Simulation summary

Ba2MoZnN (P4/mmm) was studied in HSE, where its net magnetization equals 0.43 μ_B/atom. HfTa2V3C6 (P4mm, tetragonal) was studied in r²SCAN, where its volumetric mass density equals 10.20 g cm⁻³, its ⟨dNN⟩ equals 2.100 Å, its a equals 3.094 Å, its unit-cell parameter c equals 13.02 Å and its mean bond length between the V site and its 6 nearest neighbours equals 2.166 Å.